DFT results

[HSE12] Cs₂RbRhF₆ (R3̄) (remark: doubtful: it includes the strain energy of another functional's geometry): energy of mixing ΔE_mix (reference states: Cs₃RhF₆ and Rb₃RhF₆, both in space group R3̄) = -20.71 meV atom⁻¹